Computed values

InGaZnO4 in a low-density amorphous state at 5.53 g/cm³, O atom (bonded to 2 In and 1 Zn; 2.88 Å from the defect) at an O vacancy (charge +2; the missing O was bonded to 2 In and 1 Zn; nearest metals In at 2.2 Å, In at 2.4 Å, Zn at 2.6 Å, Zn at 3.7 Å and Zn at 3.7 Å)
functional: HSE06 on r2SCAN geometries
remark: such values missed their lab check; a learned potential made the glass
C_Q(¹⁷O): 4.75 MHz